Calculated properties

Within r2SCAN, F segregated at the Σ9 (114)[1-10] symmetric tilt grain boundary in bcc Mo (solute on the Mo site 1.4 Å away from the interface plane, boundary area of 0.84 nm² per solute atom) (remark: this method missed its lab check; the solute relaxes over 1 Å off that site) is found to have a solute binding energy relative to a substitutional site in bulk Mo, negative if bound of -1.79 eV.